First-principles data

Formula	Space group	Method	Volume [Å³ per atom]
Cu2GaAlO4	No. 10	SevenNet-0 (machine-learned potential)	10.8
Mg2SnPBr3	P4/mmm	DFT-LDA	24.2
Cd2MgZnS4	No. 17	DFT (PBEsol)	22.7
CsKCa2Sb2	No. 47	DFT-LDA	42.3